PBEsol on HSE06 geometries gives Al on Zr's site next to Ga on Hf's site in HfZrO4 (space group Pc) (polar orthorhombic phase, Hf and Zr in alternate (001) planes, charge -1, spin 1/2, about C1 symmetry, nucleus: Zr with 7 O at 2.01 to 2.42 Å, 2.42 Å from the atom with the most spin) (remark: this charge is never the stable one; the isotropic part is numerically unsure by about 3 MHz; the isotropic part lacks core polarization) an isotropic ⁹¹Zr hyperfine coupling a of 6.39 MHz.